r2SCAN+rVV10 gives the reaction Si-CH3 + H2S → Si-SH + CH4 of one molecule with one Si-CH3 bond in amorphous Si36N22C28H54 (SiCN:H, [H] = 39 at.%) (at one 1.87 Å bond picked for a low product, with the attacked Si bonded to 2 N and 2 C, and the leaving C to 3 H and 1 Si at angles of 109°, 110° and 114° to the bond, at the transition state) (remark: the glass is a bond-switching model; other bonds change too) a net atomic charge on the attacked Si (Bader) of 2.81 e, a Bader charge on the leaving C atom of -0.47 e, an AIM charge on the sulfur atom from the reactant molecule of -0.50 e and a Bader charge on the transferred H atom of 0.24 e.
r2SCAN+rVV10 predicts that the reaction Si-N + H2 → Si-H + H-N of one molecule with one Si-N bond in amorphous Si28B24N54C8H10 cell representing SiBCN with 8 at.% H (at one 1.75 Å bond picked as typical, with the attacked Si bonded to 4 N, and the leaving N to 1 B and 2 Si at angles of 109° and 129° to the bond, with the molecule beside it, before it reacts) (remark: the glass is a bond-switching model) has a net atomic charge on the attacked Si (Bader) of 3.08 e, a Bader charge on the leaving N atom of -2.28 e, a net atomic charge of the molecule's attacking H from Bader analysis of 0.00 e and a Bader charge on the transferred H atom of 0.00 e.
r2SCAN+rVV10 predicts that the reaction Si-H + NH3 → Si-NH2 + H2 of one molecule with one Si-H bond in hydrogenated amorphous SiC with 42 atomic percent hydrogen (simulated as Si40C44H60) (at one 1.49 Å bond picked as typical, with the attacked Si bonded to 2 H and 2 C, and the leaving H to 1 Si, before the molecule comes) (remark: the glass is a bond-switching model) has a net atomic charge on the attacked Si (Bader) of 2.69 e and a Bader charge on the leaving H atom of -0.68 e.
r2SCAN+rVV10 gives the reaction Si-O + HBr → Si-Br + H-O of one molecule with one Si-O bond in Si27C18O45H54 supercell representing low-k OSG (SiCOH) with 2 terminal methyls per 3 Si (before reaction, with the molecule sitting by one 1.63 Å bond chosen for a low TS, where the attacked Si has bonds to 3 O and 1 C, and the leaving O to 2 Si with a bond angle of 140°) (remark: the glass is a bond-switching model) a net atomic charge on the attacked Si (Bader) of 3.15 e, a Bader charge on the leaving O atom of -1.64 e, an AIM charge on the bromine atom from the reactant molecule of -0.20 e and a Bader charge on the transferred H atom of 0.20 e.
r2SCAN+rVV10 predicts that the reaction Si-F + NH3 → Si-NH2 + HF of one molecule with one Si-F bond in F-doped silicon oxide (SiOF) with 7 at.% F (amorphous Si36F8O68 model) (at one 1.58 Å bond picked as typical, with the attacked Si bonded to F at 1.58, O at 1.60, O at 1.61 and O at 1.61 Å, and the leaving F to 1 Si, at the transition state) (remark: the glass is a bond-switching model) has a net atomic charge on the attacked Si (Bader) of 3.23 e, a Bader charge on the leaving F atom of -0.80 e, an AIM charge on the nitrogen atom from the reactant molecule of -1.53 e and a Bader charge on the transferred H atom of 0.60 e.
r2SCAN+rVV10 gives the reaction Si-C + H2O → Si-OH + H-C of one molecule with one Si-C bond in organosilicate glass (SiCOH) with 25% of the bridging O atoms replaced by CH2 (Si32C16O48H32 supercell) (pre-reaction complex at one 1.84 Å Si–C bond chosen for a low-energy transition state, attacked Si bonded to 2 O and 2 C, leaving C bonded to 2 H and 2 Si at 105°, 113° and 122° to that bond) (remark: the glass is a bond-switching model) a net atomic charge on the attacked Si (Bader) of 3.03 e, a Bader charge on the leaving C atom of -1.48 e, an AIM charge on the oxygen atom from the reactant molecule of -1.25 e and a Bader charge on the transferred H atom of 0.63 e.
r2SCAN+rVV10 gives the reaction Si-O + HF → Si-F + H-O of one molecule with one Si-O bond in BSG dielectric containing four boron atoms per 15 silicon atoms (represented by Si30B8O72) (at one typical 1.61 Å bond of the attacked SiO4 unit, leaving O shared by 2 Si with a bond angle of 148°, molecule adjacent prior to reaction) (remark: the glass is a bond-switching model) a net atomic charge on the attacked Si (Bader) of 3.28 e, a Bader charge on the leaving O atom of -1.63 e, an AIM charge on the fluorine atom from the reactant molecule of -0.78 e and a Bader charge on the transferred H atom of 0.74 e.
r2SCAN+rVV10 predicts that the reaction Si-H + H2 → Si-H + H2 of one molecule with one Si-H bond in amorphous hydrogenated silicon nitride (SiN:H) with 20 atomic percent hydrogen (simulation cell Si44N62H26) (at one 1.47 Å bond picked as typical, with the attacked Si bonded to 1 H and 3 N, and the leaving H to 1 Si, at the transition state) (remark: the glass is a bond-switching model; other bonds change too) has a net atomic charge on the attacked Si (Bader) of 3.01 e, a Bader charge on the leaving H atom of -0.45 e, a net atomic charge of the molecule's attacking H from Bader analysis of -0.43 e and a Bader charge on the transferred H atom of 0.10 e.
r2SCAN+rVV10 predicts that the reaction Si-O + NH3 → Si-NH2 + H-O of one molecule with one Si-O bond in organosilicate glass (SiCOH) with CH3/Si = 1 (Si22C22O33H66 model) (at one 1.65 Å bond picked for a low transition state and for a low product, with the attacked Si bonded to 3 O and 1 C, and the leaving O to 2 Si at an angle of 128° to the bond, in the product) (remark: the glass is a bond-switching model) has a net atomic charge on the attacked Si (Bader) of 3.12 e, a Bader charge on the leaving O atom of -1.50 e, an AIM charge on the nitrogen atom from the reactant molecule of -1.61 e and a Bader charge on the transferred H atom of 0.65 e.
r2SCAN+rVV10 predicts that the reaction Si-H + HF → Si-F + H2 of one molecule with one Si-H bond in hydrogenated amorphous silicon, with 10% H (modelled as H12Si108) (at one 1.49 Å bond picked for a low transition state, with the attacked Si bonded to H at 1.49, H at 1.49, Si at 2.30 and Si at 2.30 Å, and the leaving H to Si at 1.49 Å, the 2nd of 2 such, before the molecule comes) (remark: a learned potential made the glass) has a net atomic charge on the attacked Si (Bader) of 1.36 e and a Bader charge on the leaving H atom of -0.63 e.
r2SCAN+rVV10 gives the reaction Si-O + H2O → Si-OH + H-O of one molecule with one Si-O bond in glassy MgSiO3 (at one 1.6 Å bond picked for a low transition state, with the attacked Si bonded to 4 O, and the leaving O to 1 Si and 3 Mg at angles of 116°, 118° and 139° to the bond, in the product) (remark: a learned potential made the glass; other bonds change too; the attacked bond doesn't fully break) a net atomic charge on the attacked Si (Bader) of 3.23 e, a Bader charge on the leaving O atom of -1.55 e, an AIM charge on the oxygen atom from the reactant molecule of -1.44 e and a Bader charge on the transferred H atom of 0.64 e.
r2SCAN+rVV10 gives the reaction Si-O + NH3 → Si-NH2 + H-O of one molecule with one Si-O bond in a-SiOC (9 at.% C, H-free, Si42C10O64 supercell) (at one 1.68 Å bond picked for a low transition state and for a low product, with the attacked Si bonded to 3 O and 1 C, and the leaving O to 2 Si at an angle of 125° to the bond, in the product) (remark: the glass is a bond-switching model) a net atomic charge on the attacked Si (Bader) of 3.11 e, a Bader charge on the leaving O atom of -1.50 e, an AIM charge on the nitrogen atom from the reactant molecule of -1.63 e and a Bader charge on the transferred H atom of 0.65 e.
r2SCAN+rVV10 predicts that the reaction Si-O + HCl → Si-Cl + H-O of one molecule with one Si-O bond in PSG with a cation fraction P/(P + Si) of 1/9 (model Si32P4O74) (pre-reaction complex at one 1.63 Å bond chosen for a low-energy transition state, attacked Si bonded to 4 O, leaving O bonded to 2 Si, Si–O–Si angle 137°) (remark: the glass is a bond-switching model) has a net atomic charge on the attacked Si (Bader) of 3.27 e, a Bader charge on the leaving O atom of -1.63 e, an AIM charge on the chlorine atom from the reactant molecule of -0.37 e and a Bader charge on the transferred H atom of 0.36 e.
r2SCAN+rVV10 predicts that the reaction Si-N + NH3 → Si-NH2 + H-N of one molecule with one Si-N bond in amorphous Si2N2O (at one 1.75 Å bond picked as typical, with the attacked Si bonded to 4 N, and the leaving N to 3 Si at angles of 90° and 151° to the bond, at the transition state) (remark: a learned potential made the glass; other bonds change too; the highest of 2 saddles; leaves out any barrier to the bond's final parting) has a net atomic charge on the attacked Si (Bader) of 3.12 e, a Bader charge on the leaving N atom of -2.14 e, an AIM charge on the nitrogen atom from the reactant molecule of -1.53 e and a Bader charge on the transferred H atom of 0.49 e.
r2SCAN+rVV10 gives the reaction Si-C + HF → Si-F + H-C of one molecule with one Si-C bond in amorphous Si40O40N18C10H14 cell representing SiOCN with 11 at.% H (pristine host without the molecule, one typical scissile bond (1.84 Å), target Si bearing 1 O and 3 C, leaving-group C attached to 2 H and 2 Si at 105°, 109° and 114° to the scissile bond) (remark: the glass is a bond-switching model) a net atomic charge on the attacked Si (Bader) of 2.88 e and a Bader charge on the leaving C atom of -1.48 e.
r2SCAN+rVV10 gives the reaction Si-Si + HF → Si-F + H-Si of one molecule with one Si-Si bond in amorphous Si40O70 (SiOₓ, x = 1.75) (at one 2.32 Å bond picked as typical, with the attacked Si bonded to 3 O and 1 Si, and the leaving Si to 3 O and 1 Si at angles of 104°, 114° and 115° to the bond, at the transition state) (remark: the glass is a bond-switching model; other bonds change too) a net atomic charge on the attacked Si (Bader) of 3.09 e, a Bader charge on the leaving Si atom of 2.80 e, an AIM charge on the fluorine atom from the reactant molecule of -0.74 e and a Bader charge on the transferred H atom of -0.32 e.
r2SCAN+rVV10 predicts that the reaction Si-O + NH3 → Si-NH2 + H-O of one molecule with one Si-O bond in BPSG oxide with atomic ratios B/Si = 3/14 and P/Si = 2/14 (simulation cell Si28B6P4O75) (at one 1.63 Å bond picked for a low transition state, with the attacked Si bonded to 4 O, and the leaving O to 1 P and 1 Si at an angle of 151° to the bond, with the molecule beside it, before it reacts) (remark: the glass is a bond-switching model) has a net atomic charge on the attacked Si (Bader) of 3.26 e, a Bader charge on the leaving O atom of -1.58 e, an AIM charge on the nitrogen atom from the reactant molecule of -1.40 e and a Bader charge on the transferred H atom of 0.51 e.
r2SCAN+rVV10 predicts that the reaction Si-N + H2 → Si-H + H-N of one molecule with one Si-N bond in silicon-rich a-SiN:H ([H] = 13 at.%, cell composition Si52N56H16) (at one 1.79 Å bond picked for a low product, with the attacked Si bonded to 3 N and 1 Si, and the leaving N to 3 Si at angles of 111° and 128° to the bond, in the product) (remark: the glass is a bond-switching model) has a net atomic charge on the attacked Si (Bader) of 2.17 e, a Bader charge on the leaving N atom of -1.98 e, a net atomic charge of the molecule's attacking H from Bader analysis of -0.68 e and a Bader charge on the transferred H atom of 0.44 e.
r2SCAN+rVV10 gives the reaction Si-C + H2O → Si-OH + H-C of one molecule with one Si-C bond in amorphous Si46N32C26H28 (SiCN:H, [H] = 21 at.%) (at one 2.08 Å bond picked as typical, with the attacked Si bonded to 1 H, 1 N and 2 C, and the leaving C to 1 H and 3 Si at angles of 93°, 120° and 138° to the bond, before the molecule comes) (remark: the glass is a bond-switching model) a net atomic charge on the attacked Si (Bader) of 2.66 e and a Bader charge on the leaving C atom of -1.91 e.
r2SCAN+rVV10 predicts that the reaction Si-O + NH3 → Si-NH2 + H-O of one molecule with one Si-O bond in amorphous SiO2 of ordinary density, built by bond switching (at one 1.61 Å bond picked as typical, with the attacked Si bonded to 4 O, and the leaving O to 2 Si at an angle of 146° to the bond, with the molecule beside it, before it reacts) (remark: the glass is a bond-switching model; other bonds change too) has a net atomic charge on the attacked Si (Bader) of 3.27 e, a Bader charge on the leaving O atom of -1.64 e, an AIM charge on the nitrogen atom from the reactant molecule of -1.35 e and a Bader charge on the transferred H atom of 0.45 e.
r2SCAN+rVV10 predicts that the reaction Si-O + HF → Si-F + H-O of one molecule with one Si-O bond in glassy Hf2Si2O5N2 (at one 1.59 Å bond picked as typical, with the attacked Si bonded to 2 O and 2 N, and the leaving O to 1 Si and 1 Hf at an angle of 171° to the bond, at the transition state) (remark: a learned potential made the glass; other bonds change too; the attacked bond doesn't fully break) has a net atomic charge on the attacked Si (Bader) of 3.18 e, a Bader charge on the leaving O atom of -1.46 e, an AIM charge on the fluorine atom from the reactant molecule of -0.85 e and a Bader charge on the transferred H atom of 0.66 e.
r2SCAN+rVV10 gives the reaction Si-CH3 + H2O → Si-OH + CH4 of one molecule with one Si-CH3 bond in organosilicate glass (SiCOH) with one methyl group to three Si (modelled as Si30C10O55H30) (at one 1.83 Å bond picked for a low transition state, with the attacked Si bonded to 3 O and 1 C, and the leaving C to 3 H and 1 Si at angles of 109°, 111° and 113° to the bond, before the molecule comes) (remark: the glass is a bond-switching model) a net atomic charge on the attacked Si (Bader) of 3.15 e and a Bader charge on the leaving C atom of -0.81 e.
r2SCAN+rVV10 predicts that the reaction Si-O + HF → Si-F + H-O of one molecule with one Si-O bond in OH-containing amorphous SiO2 (OH/Si molar ratio 1/6, cell composition Si36O75H6) (state: before adding the molecule, site: one bond picked for low ETS, r = 1.61 Å, attacked Si coordination: 4 O, leaving O coordination: 2 Si at 130° to the bond) (remark: the glass is a bond-switching model) has a net atomic charge on the attacked Si (Bader) of 3.26 e and a Bader charge on the leaving O atom of -1.63 e.